Formula & Symmetry & Case & Method & Remark & Result \\
\hline
Cu2CoSiO5 & C2/m & - & Boltzmann equation in r2SCAN+U & without scattering by spins & ratio of the lattice thermal conductivity in r2SCAN+U at 300 K in the best direction to that in the worst 2.86; lattice thermal conductivity in r2SCAN+U at 300 K in the worst direction 2.54 W/(m K); mean lattice thermal conductivity at 300 K by the Boltzmann equation in r2SCAN+U 4.67 W/(m K) \\
LiCeF5 & I41/a & - & r2SCAN+rVV10 & - & magnetic moment 0.0 μB per atom \\
hexagonal lanthanum heptatantalate & P-6c2 & - & HSE06 & - & theoretical band gap 4.8 eV \\
monoclinic gallium sulfide (Ga6S7) & P21/m & - & HSE06 & - & theoretical least direct gap 1.45 eV \\
orthorhombic aluminum vanadium oxide (Al2VO5) & Cmcm & (001)-oriented surface & r2SCAN & - & surface energy 1.0 J/m² \\
monoclinic Ni3Se4O10Cl2 & C2/m & - & r2SCAN+U & - & density 4.32 g/cm³; energy above competing phases -3 meV/atom \\
Lu3PtAl3Ge2 & P-62m & - & r2SCAN+rVV10 & - & volume 18 Å³ per atom \\
cheremnykhite (Pb3Zn3V2TeO14) & - & - & r2SCAN+rVV10 & - & magnetic moment 0.0 μB per atom \\